Calculated properties

According to r²SCAN+rVV10 shifted to the HSE06 gap, SrAl2As2 (R-3m) has a long-wavelength limit of the optical refractive index n_∞ of 3.13, an ε_inf of 9.77, a n at 589 nm of 3.84, a long-wavelength Δn of 0.099, a birefringence at a wavelength of 589 nm of 0.540 and an absorption threshold for vertical transitions at α = 1 μm⁻¹ of 1.68 eV.

According to DFT (r2SCAN), CoPt2 (I4/mmm) has a N(E_F) of 0.63 per eV per atom.

According to DFT (r2SCAN), Y2Co2SiC (Immm) (remark: With all its spins parallel, the crystal lies 34 meV per spin above this order in r2SCAN, which is far less than in the model. So its spins don't follow the model, and none of these values can be relied on) has an average cobalt spin moment with its induced spin polarisation included of 0.70 Bohr magnetons.

According to DFT (r2SCAN), gadolinium uranium selenide (Gd2USe5) (Pnma) has an E_f of -1.9 eV/atom.

At the DFT (r2SCAN) level, PuB4O8 (C2/c) shows a Pu spin moment magnitude (with SOC) of 3.47 Bohr magnetons and a total spin magnetic moment with spin-orbit coupling of 3.85 μB per formula unit.

According to r²SCAN+rVV10, yttrium iron bromide (Y6FeBr10) (P-1) has an effective mass of holes at 20° to the b-axis of 3.8 m_0, a m_h* at 24° from [1−1−1] of 5.6 m_0 and a m_h at 19° to the (100) plane normal of 16 m_0.

According to r²SCAN+rVV10, K2EuBr4 (Pbam) has a volume magnetization μ_0M of 0.33 T.

According to r²SCAN + SOC, Na5At4Cl (I4/mmm) has a spin-orbit-induced spin splitting in the valence band of 0.00 meV, a spin-splitting coefficient α_VB of 0.00 eV Å, an energy separation of the spin-split conduction bands of 0.00 meV and a SOC-induced spin-splitting parameter α (conduction band) of 0.00 eV Å.

According to r²SCAN+rVV10, LaAgBr4 (C2/m) has a m*_DOS,h of 2.0 m_0, a VB effective density of states at room temperature of 7e+19 cm⁻³ and an energy spacing of the two uppermost valence bands of 0.32 eV.

According to r²SCAN+rVV10, BiXeF7 (P2_1/c) has an EFG tensor eigenvalue V_zz for Bi of 27.3 ×10²¹ V/m², an asymmetry parameter η of the Bi EFG tensor of 0.05, an absolute value of eQV_zz/h at the bismuth nucleus of 279 MHz, a highest zero-field quadrupole resonance frequency of the Bi nuclei of 46.5 MHz, an EFG tensor eigenvalue V_zz for Xe of 260 ×10²¹ V/m² and an asymmetry parameter η of the Xe EFG tensor of 0.01.

At the r²SCAN+U level, ilmenite NiTiO3 shows an average partial charge on nickel by Bader partitioning of 1.37 e, an average partial charge on titanium by Bader partitioning of 2.35 e and an average partial charge on oxygen by Bader partitioning of -1.24 e.

According to r²SCAN+U, Ti17O24N6 (C2) has a hole effective mass along the a axis of 3.9 m_0 and a hole effective mass along the b axis of 22 m_0.